First-principles data

Task: estimate the r2SCAN result for nitrogen substituting for oxygen in amorphous InGaZnO$_{4}$ generated with a cooling rate of 270 K/ps (4-fold O site, pre-defect distances 1.87/1.98 Å to Zn and 2.08/2.22 Å to In) (remark: a learned potential made the glass; not checked against measurements, and a related check on crystals missed; the RPA puts such levels lower in energy; one site in one model; includes a lasting rearrangement of the glass).
Answer: E$_{c}$ − ε(+/-) 0.43 eV